The (010) surface of TaVGe (tantalum vanadium germanide) [#62] (6.8 Å thick) was studied in PBEsol, where its surface energy γ equals 2.8 J/m².

Within PBEsol, a substitutional Sb impurity at the Pb site (8-fold site) in orthorhombic PbZrO3 (1 in every 8 substituted) is found to have a computed largest E_g near the Fermi energy of 2.013 eV and a computed E_gap (HOMO-LUMO) of 0.000 eV.

Within r2SCAN, Sn substituting for Al in Ga3AlPSb3 [Pmm2] (1 in 4) is found to have a computed largest E_g near the Fermi energy of 0.350 eV and a computed E_gap (HOMO-LUMO) of 0.000 eV.

Within r2SCAN+rVV10, the Hf-Ti-In compound Hf3TiIn [#63] is found to have an average DOS within approximately ±0.4 eV of the Fermi level of 0.924 states/eV per atom.

Within r2SCAN, the Mg-Pd-Zn compound MgPd5Zn2 [#139] is found to have a lattice parameter a of 4.111 Å and a c lattice constant of 13.81 Å.

Within r2SCAN, SrAu3Si2 (strontium gold silicide) [#2] is found to have a lattice parameter a of 4.315 Å, a b lattice parameter of 7.621 Å and a c lattice constant of 8.309 Å.

Within r2SCAN, the (010) surface of ordered MgGe0.5Si0.5O3 [#14] (7.6 Å thick) is found to have an IP of 6.6 eV.

Within HSE06, a neutral vacancy on the Cd sublattice (next to 2 S and 2 Se) in ordered PbCdS0.5Se1.5 [#1] (supercell of 32 atoms) is found to have a mean outward displacement of first-shell atoms from the defect site of 0.392 Å and a maximum atomic displacement in the host lattice of 0.958 Å.

Within LAK, the Ru-Ni-Cu-Al compound Ru6NiCu2Al5 [#99] (remark: doubtful: it includes the strain energy of another functional's geometry) is found to have an enthalpy of formation of -0.4 eV per atom.

A substitutional Ir impurity at the Ru site in Nb-Mo-Ru compound Nb6MoRu [#139] (1 in every 4 substituted) was studied in HSE06, where its average DOS within approximately ±0.4 eV of the Fermi level equals 0.552 states/eV per atom.

Within PBEsol, the (11-20) surface of ordered ZnSe0.6Te0.4 [#160] (4.1 Å thick) is found to have a surface energy γ of 0.3 J/m².

In experiments on AgCl (Fm-3m), the ionisation energy is 6 eV (photoemission threshold). Within LDA, the (100) surface of AgCl (silver chloride) [#136] (3.5 Å thick) is found to have an IP of 5.8 eV.

Within HSE06, the (11-20) surface of ZrAuGa [P63mc] (8.7 Å film) is found to have an average DOS within approximately ±0.2 eV of the Fermi level of 0.566 states/eV per atom.

Within HSE06, ordered Hg0.6Zn0.4S [#8] is found to have a lattice parameter a of 13.43 Å, a b lattice parameter of 4.026 Å, a c lattice constant of 9.923 Å, a density ρ of 6.336 g cm⁻³, an average nearest-neighbor distance ⟨d_NN⟩ of 2.414 Å and a lattice parameter β (conventional cell) of 119.3 degrees.

The (100) surface of ZrNb2N [P4/nmm] (6.6 Å film) was studied in r2SCAN+SOC, where its average DOS within approximately ±0.2 eV of the Fermi level equals 0.895 states/eV per atom.

Within r2SCAN+rVV10, Pd substituting for Cd in zinc-blende CdTe [F-43m] (1 in 16) is found to have a computed E_gap (HOMO-LUMO) of 0.000 eV.